DFT results

formula  space group  system  experiment  method  result
ordered BeSnAs1.5P0.5  C2, No. 5  temperature: 300  -  Boltzmann equation in the hybrid HSE06  direction-averaged lattice thermal conductivity κ_lat at room temperature from the HSE06 phonon BTE 26.32 W/(m K); κ_L along the lowest-κ direction at room temperature (HSE06, BTE) 25.32 W/(m K); ratio of maximum to minimum directional lattice thermal conductivity at room temperature from the Boltzmann transport equation with HSE06 1.06; mean relative phonon linewidth at room temperature (BTE, HSE06) 0.38 %; relative coherence contribution to the lattice thermal conductivity at room temperature (BTE, HSE06) 0.11 %
K2Pt3SnSe6  P-3m1, No. 164  temperature: 300  -  Boltzmann equation in the hybrid HSE06  direction-averaged lattice thermal conductivity κ_lat at room temperature from the HSE06 phonon BTE 1.62 W/(m K); κ_L along the lowest-κ direction at room temperature (HSE06, BTE) 0.38 W/(m K); ratio of maximum to minimum directional lattice thermal conductivity at room temperature from the Boltzmann transport equation with HSE06 5.88; mean relative phonon linewidth at room temperature (BTE, HSE06) 1.79 %; relative coherence contribution to the lattice thermal conductivity at room temperature (BTE, HSE06) 6.05 %
ordered MgSn0.5Si0.5N2  I-42m, No. 121  temperature: 300  -  Boltzmann equation in the hybrid HSE06  direction-averaged lattice thermal conductivity κ_lat at room temperature from the HSE06 phonon BTE 50.53 W/(m K); κ_L along the lowest-κ direction at room temperature (HSE06, BTE) 42.55 W/(m K); ratio of maximum to minimum directional lattice thermal conductivity at room temperature from the Boltzmann transport equation with HSE06 1.28; mean relative phonon linewidth at room temperature (BTE, HSE06) 0.35 %
MgSb2O6  P42/mnm, No. 136  temperature: 300  -  Boltzmann equation in the hybrid HSE06  direction-averaged lattice thermal conductivity κ_lat at room temperature from the HSE06 phonon BTE 28.71 W/(m K); κ_L along the lowest-κ direction at room temperature (HSE06, BTE) 26.98 W/(m K); ratio of maximum to minimum directional lattice thermal conductivity at room temperature from the Boltzmann transport equation with HSE06 1.19; mean relative phonon linewidth at room temperature (BTE, HSE06) 0.74 %; relative coherence contribution to the lattice thermal conductivity at room temperature (BTE, HSE06) 0.98 %
chalcopyrite CuGaTe2  I-42d  temperature: 300  thermal conductivity 0.064 W/(cm K) (chalcopyrite)  Boltzmann equation in the hybrid HSE06  direction-averaged lattice thermal conductivity κ_lat at room temperature from the HSE06 phonon BTE 9.92 W/(m K); κ_L along the lowest-κ direction at room temperature (HSE06, BTE) 9.75 W/(m K); ratio of maximum to minimum directional lattice thermal conductivity at room temperature from the Boltzmann transport equation with HSE06 1.05; mean relative phonon linewidth at room temperature (BTE, HSE06) 1.10 %; relative coherence contribution to the lattice thermal conductivity at room temperature (BTE, HSE06) 1.00 %
LaRhTeO6  P-31c, No. 163  temperature: 300  -  Boltzmann equation in the hybrid HSE06  direction-averaged lattice thermal conductivity κ_lat at room temperature from the HSE06 phonon BTE 9.21 W/(m K); κ_L along the lowest-κ direction at room temperature (HSE06, BTE) 6.78 W/(m K); ratio of maximum to minimum directional lattice thermal conductivity at room temperature from the Boltzmann transport equation with HSE06 1.54; mean relative phonon linewidth at room temperature (BTE, HSE06) 0.79 %; relative coherence contribution to the lattice thermal conductivity at room temperature (BTE, HSE06) 3.36 %
SrZr(BO3)2  R-3  temperature: 300  -  Boltzmann equation in the hybrid HSE06  direction-averaged lattice thermal conductivity κ_lat at room temperature from the HSE06 phonon BTE 4.68 W/(m K); κ_L along the lowest-κ direction at room temperature (HSE06, BTE) 3.49 W/(m K); ratio of maximum to minimum directional lattice thermal conductivity at room temperature from the Boltzmann transport equation with HSE06 1.51; mean relative phonon linewidth at room temperature (BTE, HSE06) 2.15 %; relative coherence contribution to the lattice thermal conductivity at room temperature (BTE, HSE06) 5.92 %
Ag2BeSnTe4  I-42m, No. 121  temperature: 300  -  Boltzmann equation in the hybrid HSE06  direction-averaged lattice thermal conductivity κ_lat at room temperature from the HSE06 phonon BTE 2.30 W/(m K); κ_L along the lowest-κ direction at room temperature (HSE06, BTE) 1.80 W/(m K); ratio of maximum to minimum directional lattice thermal conductivity at room temperature from the Boltzmann transport equation with HSE06 1.42; mean relative phonon linewidth at room temperature (BTE, HSE06) 2.73 %; relative coherence contribution to the lattice thermal conductivity at room temperature (BTE, HSE06) 3.88 %